DFT results

r²SCAN predicts that phosphorus at the sulfur position (P_S) (next to 1 Mg and 3 Mn) in Mn3CrMg2S8 [R-3m] (substituted fraction x = 1/16) has an electronic density of states near the Fermi level (within about 0.4 eV) of 0.288 states/eV per atom, a spin polarization around the Fermi energy of 99.87 %, a total spin moment per cell of 29 Bohr magnetons and a maximum local spin moment of 3.993 Bohr magnetons.
r²SCAN gives Nb substituting for Ta in TaSi3C4 [Amm2] (1 in 4) an electronic density of states near the Fermi level (within about 0.4 eV) of 0.264 states/eV per atom.
GGA-PBEsol gives a neutral S vacancy in Zr2CuS4 [I41/amd] (28-atom cell) an electronic density of states near the Fermi level (within about 0.4 eV) of 0.439 states/eV per atom.
r²SCAN predicts that Gd substituting for Y (next to 1 Bi, 2 P and 3 Te) in Y6BiP2Te3 [P-1] (1 in 18) has an electronic density of states near the Fermi level (within about 0.4 eV) of 0.326 states/eV per atom, a spin polarization around the Fermi energy of -0.60 %, a total spin moment per cell of 7.103 Bohr magnetons and a maximum local spin moment of 7.094 Bohr magnetons.
r²SCAN predicts that Ga2AlLa3Ca6N3 [C2/m] has an electronic density of states near the Fermi level (within about 0.4 eV) of 0.757 states/eV per atom, a Voigt–Reuss–Hill shear modulus of 36.70 GPa, an E_Hill of 90.92 GPa, a Γ-point frequency of the computational cell's topmost phonon branch of 371.1 cm-1, a mixing enthalpy with respect to P4/mmm Ca2LaAlN and P4/mmm Ca2LaGaN of 0.595 meV atom⁻¹ and a ν_VRH of 0.239.
HSE gives a neutral nitrogen monovacancy (V_N) (next to 5 Ti) in NbTiCN [P-6m2] (supercell size: 36 atoms) an electronic density of states near the Fermi level (within about 0.4 eV) of 0.359 states/eV per atom.
r2SCAN-L predicts that Nb2VRu6Zn3 [Immm] has an electronic density of states near the Fermi level (within about 0.4 eV) of 0.812 states/eV per atom.
r2SCAN+rVV10 gives Pt substituting for Ni (site 1 of 2) in TiNi3 [C2/m] (1 in 27) (remark: doubtful: the average over energy may be far from the value at the Fermi level itself, and can even change the other way) an electronic density of states near the Fermi level (within about 0.4 eV) of 0.347 states/eV per atom.